| crystal | system | functional | remark | molecular adsorption energy, E(surface + molecule) − E(surface) − E(molecule) [eV] |
|---|---|---|---|---|
| bare Cu(111) | bis(ethylcyclopentadienyl)ruthenium adsorbed on a full inhibitor layer of methanethiol (bound by MeSH → CH3S* + ½ H2; 6.1 per nm²), 1.48 nm² cell | r2SCAN+rVV10 | not checked against measurements | -0.75 |